DFT results

- (11-20)-oriented Cu2AsBr surface in P3m1, trigonal, film 8.9 angstroms in thickness: RPBE calculated band gap 0.00 eV